Within PET-OMat-S (machine-learned potential), GaN8Sc7 (space group Cmmm) is found to have an incompressibility of 194 GPa.
Within HISS, Ta3Pt (space group Pm-3n) is found to have an incompressibility of 253 GPa.
Within MACE-MPA-0 (machine-learned potential), AuNi5Sn2 (space group Amm2) is found to have an incompressibility of 148 GPa.
SnGeSi2O8 (space group Cmmm) was studied in PET-OMAD-S (machine-learned potential), where its incompressibility equals 245 GPa.
HgMgTe4Zn2 (space group I-4) was studied in PBEsol, where its incompressibility equals 44 GPa.
Within PBEsol, CdCuMgSe4Zn (space group I-4) is found to have an incompressibility of 58 GPa.
AlSb3Ti2 (space group P-4m2) was studied in PBEsol, where its incompressibility equals 101 GPa.
Cu2HfMn2Zn (space group Imm2) was studied in MACE-MPA-0 (machine-learned potential), where its incompressibility equals 129 GPa.